First-principles data

Task: estimate the DSH result for delafossite CuAlO2 (R-3m).
Answer: computed band gap 4.08 eV

Q: What does N12-SX give for hexagonal HfZr$_{3}$Ti$_{3}$In (P$\bar{6}$m2, No. 187) (1/1 superlattice)?
A: The computed band gap is 0.00 eV.

Task: estimate the DFT-HSE06 result for monoclinic ordered InSe$_{0.5}$S$_{0.5}$ (P2/m, No. 10) (1/1 superlattice).
Answer: computed band gap 1.83 eV

Task: estimate the OFR2 result for AgAuCu2Co2Sn2 (Pmmm) (1 + 1 superlattice).
Answer: computed band gap 0.00 eV